Calculated properties

Formula & Space group & Functional & Calculated least direct gap [eV] & Density [g/cm³] & Energy above competing phases [meV/atom] \\
\hline
CaCu2O3 & C2/c & r²SCANh & 2.51 & 5.19 & 40 \\